Ba2ZnO3 in #15
functional: Boltzmann equation in r2SCAN
share of the lattice thermal conductivity that is tunnelling between modes at 300 K by the Boltzmann equation in r2SCAN: 21.00 %
ratio of the best direction's lattice thermal conductivity to the worst's at 300 K by the Boltzmann equation in r2SCAN: 1.21
lattice thermal conductivity in its worst direction at 300 K by the Boltzmann equation in r2SCAN: 1.80 W/(m K)
mean width of the phonons, as a share of their frequency, at 300 K by the Boltzmann equation in r2SCAN: 4.10 %
mean lattice thermal conductivity in r2SCAN at 300 K: 1.94 W/(m K)

Hf4ZnN2(131) surface in #63
functional: r2SCAN meta-GGA
surface energy: 2.14 J/m²